{"formula": "gaseous InFBr2", "xc": "r2SCAN+rVV10", "energy of dimerization per dimer, negative for a bound dimer [eV]": -2.10}